Calculated properties

Task: estimate the r2SCAN result for VCr3 (Fm-3m).
Answer: incompressibility 264 GPa

Q: What does PBEsol give for AlGa3S2Se4 (Cm)?
A: The static ε_r is 8.2.

Task: estimate the r2SCAN result for CsNa2SbS4 (I-42m).
Answer: ρ 2.958 g cm⁻³, mean nearest-neighbour distance 2.613 angstrom, length of lattice vector a 7.345 angstrom, lattice constant c 8.927 angstrom and ⟨d_NN⟩ for S 2.344 angstrom

Q: What does HSE06+D3(BJ) give for BrF5 (bromine pentafluoride) (Cmc2_1)?
A: The theoretical E_gap is 5.79 eV.

Q: What does LDA give for MgZr4Ag (P4/mmm)?
A: The mean atomic volume is 20.6 A^3/atom.

Task: estimate the SCAN+rVV10 result for SrMn2Sn2 (I4/mmm).
Answer: mean atomic volume 24.2 A^3/atom

Q: What does LDA give for Sr2ScTaO6 (P4/mmm) (on the lattice of Ba2ScTaO6)?
A: The theoretical E_gap is 2.78 eV.

Q: What does PBEsol give for ZrTe4 (P4/mcc) (remark: without LO-TO splitting)?
A: The maximum zone-center phonon frequency (no LO-TO splitting) is 223 1/cm.

Task: estimate the PBEsol result for AuLiCuPSe4 (I-4) (+0.5% uniaxial strain along [001]).
Answer: elastic strain energy 0.046 meV atom⁻¹ and uniaxial stress σ (positive in tension) 0.136 GPa

Task: estimate the rVV10 result for PtTeO3 (P2_1/m).
Answer: heat of formation -0.79 eV atom⁻¹

Q: What does PET-OMat-S (machine-learned potential) give for Mg3Y (Pm-3m) (remark: without LO-TO splitting)?
A: The maximum zone-center phonon frequency (no LO-TO splitting) is 224 1/cm.

Task: estimate the PBEsol result for Co2HfSi2 (I4/mmm) (+1.2% shear strain between [100] and [001]) (remark: without LO-TO splitting).
Answer: maximum zone-center phonon frequency (no LO-TO splitting) 533 1/cm